TaNb2TiCo8 (P3m1) / SevenNet-0 (machine-learned potential) / volume: 12.7 Å³/atom
HfZr₂N₃ (P2/m), (001) in-plane biaxial strain of -1.5% / PBE / longest distance from N to its first shell of neighbours: 2.310 Å / strain normal to the (001) plane: 1.298 %
Cu₃GeTe (Pmmm) / PBE / density: 6.604 g/cm³ / mean distance to the nearest neighbour: 2.465 Å / lattice constant a: 4.196 Å / lattice constant b: 4.775 Å / lattice constant c: 4.905 Å / mean distance from the Ge site to its 6 nearest neighbours: 2.418 Å
ordered Mg₀.₅Zn₀.₅O (R3m), 8 GPa / PBEsol / electron effective mass: 0.26 m_e
Al₃PAsSb (P3m1) / HSE06 / computed smallest direct gap: 1.296 eV
MoGa2B2 (Imm2) / PET-OMat-S (machine-learned potential) / lowest optical phonon at the zone centre (negative if imaginary): 116.5 cm⁻¹
PdGe (P6₃/mmc) / RPBE (remark: doubtful: it relaxed to a cell whose proportions differ from the given one's by over 8%) / density of states within about 0.2 eV of the Fermi level: 0.419 states/eV per atom / mean Fermi velocity: 8.414 10⁵ m/s
InGaAlAs3 (Cm) / HSE06@PBE / computed smallest direct gap: 1.223 eV
InGaO₃ (R3̄), ε_[11̄00] = +1%, uniaxial / HSE06@PBE / computed smallest direct gap: 3.424 eV [experimental value: unstrained InGaO3 (β-Ga2O3 type, C2/m): band gap 3.3 eV (approximate)]
TlBiS₂ (R3̄m), ε_[112̄0] = -3.6%, uniaxial / PBEsol / energy relative to the unstrained cell: 6.242 meV/atom / uniaxial stress, positive in tension: -2.096 GPa
ZrSnS₂Se₂, atomically thin sheet / PBEsol (remark: doubtful) / density of states within about 0.2 eV of the Fermi level: 0.149 states/eV per atom
hawleyite (CdS), ε_[111] = -0.75%, uniaxial / PBE / lattice constant a: 5.910 Å / density: 4.649 g/cm³ / mean distance to the nearest neighbour: 2.556 Å / shortest distance from Cd to its first shell of neighbours: 2.556 Å / longest distance from Cd to its first shell of neighbours: 2.560 Å / mean transverse strain: 0.221 % [experimental value: unstrained CdS (cubic, F-43m): density 4.82 g/cm³; unstrained CdS (zincblende, F-43m): a = 5.825 Å (298 K)]
MnNiP (P6̄2m) / PBE / lattice constant a: 5.861 Å / lattice constant c: 3.457 Å / density: 7.006 g/cm³ / mean distance to the nearest neighbour: 2.261 Å
B₃P₂As (I4̄m2), ε_[100] = +0.5%, uniaxial / HSE06@PBE / computed smallest direct gap: 1.803 eV
TiSiO₄ (Cmmm), ε_[100] = -2.25%, uniaxial / PBE (remark: without LO-TO splitting) / highest zone-center phonon: 844 cm-1
ordered Sc₀.₇₅Al₀.₂₅N (P4/mmm), ε_[110] = -1.2%, uniaxial / PET-OMAD-S+D3(BJ) (machine-learned potential) / volume: 10.2 Å³/atom
HfSi₃O₈ (C2/m) / PET-OMAD-S+D3(BJ) (machine-learned potential) / volume: 8.8 Å³/atom
Ag₂PbSnS₅ (P3m1) / LDA / volume: 19.7 Å³/atom
LaCu (Pnma) / r²SCAN / density: 6.831 g/cm³ / mean distance to the nearest neighbour: 2.777 Å / lattice constant a: 7.607 Å / lattice constant b: 4.631 Å / lattice constant c: 5.588 Å / mean distance from the Cu site to its 2 nearest neighbours: 2.619 Å
Li2MgZrO4 (I-4m2), +1.6% uniaxial strain along [001], other dimensions held / PET-MAD-S 1.6 (machine-learned potential) (remark: without LO-TO splitting) / highest zone-center phonon: 538 cm-1
Ca₅As₃H (P6₃/mcm), (0001) in-plane biaxial strain of +2% / MACE-MPA-0+D3(BJ) (machine-learned potential) / volume: 22.9 Å³/atom
wurtzite MgSe (P63mc) / HSE06@PBE / computed smallest direct gap: 3.437 eV [experimental value: MgSe (zinc blende, F-43m): band gap 4.05 eV (300 K)]
zincblende InP (F4̄3m), ε_[001] = +2.4%, uniaxial / PET-OMat-S+D3(BJ) (machine-learned potential) / energy relative to the unstrained cell: 2.598 meV/atom / uniaxial stress, positive in tension: 1.372 GPa
LiAlF₄ (P4̄3m) / rSCAN / formation energy: -3.57 eV/atom